Simulation summary

| Formula | Space group | Case | Theory | Result |
|---|---|---|---|---|
| Ba2Sr2SbBiO | Cm | 2 + 2 superlattice | MACE-MPA-0 (machine-learned potential) | VRH shear modulus G 19.67 GPa; Hill-averaged Young's modulus 48.88 GPa; isotropic Poisson ratio (VRH) 0.242; v_L (polycrystal) 3.272 km/s; shear sound speed (polycrystalline) 1.908 km/s; Debye temperature Θ_D from the average sound velocity 192.7 K |
| LaScZr2P4 | P21/m | 2 + 2 superlattice | PET-OMat-S (machine-learned potential) | VRH shear modulus G 58.48 GPa; Hill-averaged Young's modulus 147.6 GPa; isotropic Poisson ratio (VRH) 0.262; v_L (polycrystal) 6.057 km/s; shear sound speed (polycrystalline) 3.442 km/s; Debye temperature Θ_D from the average sound velocity 415.5 K |
| LaYPt4Ga4 | P4/nmm | 2 + 2 superlattice | SevenNet-0 (machine-learned potential) | VRH shear modulus G 4.54 GPa; Hill-averaged Young's modulus 13.43 GPa; elastic tensor component C11 109.8 GPa; elastic tensor component C12 99.87 GPa; elastic tensor component C13 109.9 GPa; elastic tensor component C33 133.7 GPa |
| AgAu | Pmma | 1 + 1 superlattice | SevenNet-l3i5 (machine-learned potential) | VRH shear modulus G 21.36 GPa; Hill-averaged Young's modulus 60.24 GPa; isotropic Poisson ratio (VRH) 0.410; v_L (polycrystal) 3.169 km/s; shear sound speed (polycrystalline) 1.236 km/s; Debye temperature Θ_D from the average sound velocity 158.9 K |
| IrCo2Ni2 | P4/n | 2 + 2 superlattice | SevenNet-l3i5 (machine-learned potential) | VRH shear modulus G 98.70 GPa; Hill-averaged Young's modulus 262.5 GPa; isotropic Poisson ratio (VRH) 0.330; v_L (polycrystal) 5.588 km/s; shear sound speed (polycrystalline) 2.817 km/s; Debye temperature Θ_D from the average sound velocity 417.6 K |
| Mn2Fe4SiGe | P4/mmm | 1 + 1 superlattice | PET-OMat-S (machine-learned potential) | VRH shear modulus G 68.46 GPa; Hill-averaged Young's modulus 180.3 GPa; elastic tensor component C11 214.3 GPa; elastic tensor component C12 144.1 GPa; elastic tensor component C13 141.6 GPa; elastic tensor component C33 197.9 GPa |
| YLuNb2O8 | P-1 | 2 + 2 superlattice | MACE-MPA-0+D3(BJ) (machine-learned potential) | VRH shear modulus G 66.93 GPa; Hill-averaged Young's modulus 175.2 GPa; isotropic Poisson ratio (VRH) 0.309; v_L (polycrystal) 6.087 km/s; shear sound speed (polycrystalline) 3.202 km/s; Debye temperature Θ_D from the average sound velocity 462.5 K |
| TiSnS4 | Imma | 1 + 1 superlattice | PET-OMat-S (machine-learned potential) | VRH shear modulus G 25.52 GPa; Hill-averaged Young's modulus 63.24 GPa; maximum zone-centre phonon frequency ω_max of the modelled cell 336.7 1/cm; isotropic Poisson ratio (VRH) 0.239; v_L (polycrystal) 4.513 km/s; shear sound speed (polycrystalline) 2.643 km/s |
| AgScS2 | I-42d | - | PET-MAD-S 1.6 (machine-learned potential) | VRH shear modulus G 7.39 GPa; Hill-averaged Young's modulus 21.24 GPa; elastic tensor component C11 61.82 GPa; elastic tensor component C12 51.61 GPa; elastic tensor component C13 53.54 GPa; elastic tensor component C33 64.10 GPa |
| TaNbCrMoC2 | P3m1 | 1 + 1 superlattice | PET-OMat-S (machine-learned potential) | VRH shear modulus G 103.2 GPa; Hill-averaged Young's modulus 269.0 GPa; elastic tensor component C11 414.3 GPa; elastic tensor component C12 124.6 GPa; elastic tensor component C13 147.9 GPa; elastic tensor component C33 385.2 GPa |
| V2Cu2AlIn | P4/nmm | 2 + 2 superlattice | PET-OMat-S (machine-learned potential) | VRH shear modulus G 59.77 GPa; Hill-averaged Young's modulus 154.8 GPa; elastic tensor component C11 178.5 GPa; elastic tensor component C12 120.3 GPa; elastic tensor component C13 87.42 GPa; elastic tensor component C33 186.7 GPa |
| In2SeS | P4/nmm | 2 + 2 superlattice | MACE-MPA-0 (machine-learned potential) | VRH shear modulus G 15.93 GPa; Hill-averaged Young's modulus 39.69 GPa; isotropic Poisson ratio (VRH) 0.245; v_L (polycrystal) 2.865 km/s; shear sound speed (polycrystalline) 1.664 km/s; Debye temperature Θ_D from the average sound velocity 189.1 K |
| LiHg2InS4 | I-4 | - | MACE-MPA-0 (machine-learned potential) | VRH shear modulus G 16.64 GPa; Hill-averaged Young's modulus 43.90 GPa; elastic tensor component C11 50.19 GPa; elastic tensor component C12 36.05 GPa; elastic tensor component C13 34.45 GPa; elastic tensor component C33 53.58 GPa |
| MgZnO2 | P3m1 | 3 + 3 superlattice | rigid-ion Morse (force field) | VRH shear modulus G 34.38 GPa; Hill-averaged Young's modulus 94.99 GPa; isotropic Poisson ratio (VRH) 0.381; v_L (polycrystal) 6.485 km/s; shear sound speed (polycrystalline) 2.839 km/s; Debye temperature Θ_D from the average sound velocity 418.7 K |
| CuPdAu2Ni2Sn4 | P3m1 | 1 + 1 superlattice | PET-OMat-S (machine-learned potential) | VRH shear modulus G 17.28 GPa; Hill-averaged Young's modulus 48.97 GPa; elastic tensor component C11 117.9 GPa; elastic tensor component C12 100.2 GPa; elastic tensor component C13 74.37 GPa; elastic tensor component C33 156.6 GPa |
| Ca2Sn4Se3S3 | P2/c | 2 + 2 superlattice | GGA-PBEsol | VRH shear modulus G 30.94 GPa; Hill-averaged Young's modulus 78.68 GPa; isotropic Poisson ratio (VRH) 0.271; v_L (polycrystal) 4.482 km/s; shear sound speed (polycrystalline) 2.511 km/s; Debye temperature Θ_D from the average sound velocity 284.4 K |
| InGaP2 | P3m1 | 1 + 1 superlattice | HSE06 | VRH shear modulus G 43.60 GPa; Hill-averaged Young's modulus 110.6 GPa; isotropic Poisson ratio (VRH) 0.268; Vickers hardness (empirical model) 6.583 GPa; v_L (polycrystal) 5.554 km/s; shear sound speed (polycrystalline) 3.125 km/s |
| HfZrInN | P2/m | 1 + 1 superlattice | MACE-MPA-0 (machine-learned potential) | VRH shear modulus G 63.24 GPa; Hill-averaged Young's modulus 164.1 GPa; isotropic Poisson ratio (VRH) 0.297; v_L (polycrystal) 4.772 km/s; shear sound speed (polycrystalline) 2.564 km/s; Debye temperature Θ_D from the average sound velocity 330.2 K |
| OsMnSn4 | I422 | - | SevenNet-0 (machine-learned potential) | VRH shear modulus G 9.34 GPa; Hill-averaged Young's modulus 26.89 GPa; elastic tensor component C11 102.6 GPa; elastic tensor component C12 57.27 GPa; elastic tensor component C13 67.35 GPa; elastic tensor component C33 80.62 GPa |
| MnCoFe2 | P4/mmm | 1 + 1 superlattice | MEAM (force field) | VRH shear modulus G 78.47 GPa; Hill-averaged Young's modulus 205.7 GPa; isotropic Poisson ratio (VRH) 0.311; v_L (polycrystal) 5.997 km/s; shear sound speed (polycrystalline) 3.143 km/s; Debye temperature Θ_D from the average sound velocity 459.9 K |
| AgIn3SbAsSe2 | Pmm2 | 1 + 1 superlattice | PET-OMAD-S (machine-learned potential) | VRH shear modulus G 17.01 GPa; Hill-averaged Young's modulus 45.72 GPa; maximum zone-centre phonon frequency ω_max of the modelled cell 208.1 1/cm; isotropic Poisson ratio (VRH) 0.344; v_L (polycrystal) 3.538 km/s; shear sound speed (polycrystalline) 1.725 km/s |
| TaWCo8Cu2 | P-4m2 | 1 + 1 superlattice | PET-OMat-S (machine-learned potential) | VRH shear modulus G 79.21 GPa; Hill-averaged Young's modulus 208.8 GPa; isotropic Poisson ratio (VRH) 0.318; v_L (polycrystal) 5.117 km/s; shear sound speed (polycrystalline) 2.643 km/s; Debye temperature Θ_D from the average sound velocity 387.4 K |
| HfTaSi | Pnma | - | PET-OMat-S (machine-learned potential) | VRH shear modulus G 87.78 GPa; Hill-averaged Young's modulus 224.4 GPa; maximum zone-centre phonon frequency ω_max of the modelled cell 390.5 1/cm; isotropic Poisson ratio (VRH) 0.278; v_L (polycrystal) 4.860 km/s; shear sound speed (polycrystalline) 2.693 km/s |
| ScCuSi | P63/mmc | - | SevenNet-0 (machine-learned potential) | VRH shear modulus G 40.62 GPa; Hill-averaged Young's modulus 107.2 GPa; elastic tensor component C11 202.5 GPa; elastic tensor component C12 93.70 GPa; elastic tensor component C13 81.02 GPa; elastic tensor component C33 87.40 GPa |
| Co8FeAg | P2/m | 1 + 1 superlattice | EAM (force field) | VRH shear modulus G 50.63 GPa; Hill-averaged Young's modulus 137.1 GPa; isotropic Poisson ratio (VRH) 0.354; v_L (polycrystal) 5.031 km/s; shear sound speed (polycrystalline) 2.392 km/s; Debye temperature Θ_D from the average sound velocity 350.7 K |
| GdScCu4 | Pmma | 1 + 1 superlattice | PET-OMat-S (machine-learned potential) | VRH shear modulus G 21.29 GPa; Hill-averaged Young's modulus 59.02 GPa; isotropic Poisson ratio (VRH) 0.386; v_L (polycrystal) 3.918 km/s; shear sound speed (polycrystalline) 1.690 km/s; Debye temperature Θ_D from the average sound velocity 221.3 K |
| K2Al2SeS3 | Cm | - | PET-OMAD-S+D3(BJ) (machine-learned potential) | VRH shear modulus G 38.81 GPa; Hill-averaged Young's modulus 95.44 GPa; maximum zone-centre phonon frequency ω_max of the modelled cell 431.9 1/cm; isotropic Poisson ratio (VRH) 0.230; v_L (polycrystal) 5.897 km/s; shear sound speed (polycrystalline) 3.494 km/s |
| LaAg2AlPb | P4/mmm | 2 + 2 superlattice | PET-OMat-S (machine-learned potential) | VRH shear modulus G 20.71 GPa; Hill-averaged Young's modulus 55.92 GPa; isotropic Poisson ratio (VRH) 0.350; v_L (polycrystal) 3.342 km/s; shear sound speed (polycrystalline) 1.606 km/s; Debye temperature Θ_D from the average sound velocity 185.5 K |
| SrCaPd2Ga | P2 | 2 + 2 superlattice | PET-OMat-S (machine-learned potential) | VRH shear modulus G 21.01 GPa; Hill-averaged Young's modulus 55.57 GPa; isotropic Poisson ratio (VRH) 0.322; v_L (polycrystal) 3.719 km/s; shear sound speed (polycrystalline) 1.905 km/s; Debye temperature Θ_D from the average sound velocity 221.7 K |
| Si2SnGe | P-4m2 | 2 + 2 superlattice | GGA-PBEsol | VRH shear modulus G 45.42 GPa; Hill-averaged Young's modulus 112.0 GPa; isotropic Poisson ratio (VRH) 0.233; Vickers hardness (empirical model) 6.858 GPa; v_L (polycrystal) 5.521 km/s; shear sound speed (polycrystalline) 3.257 km/s |
| Ba2CuAgSb2 | P-6m2 | 1 + 1 superlattice | GGA-PBEsol | VRH shear modulus G 28.99 GPa; Hill-averaged Young's modulus 72.32 GPa; maximum zone-centre phonon frequency ω_max of the modelled cell 171.0 1/cm; isotropic Poisson ratio (VRH) 0.247; v_L (polycrystal) 3.641 km/s; shear sound speed (polycrystalline) 2.110 km/s |
| ScHfRuCo | P4mm | - | SevenNet-l3i5 (machine-learned potential) | VRH shear modulus G 26.21 GPa; Hill-averaged Young's modulus 74.42 GPa; elastic tensor component C11 237.3 GPa; elastic tensor component C12 129.3 GPa; elastic tensor component C13 114.6 GPa; elastic tensor component C33 208.2 GPa |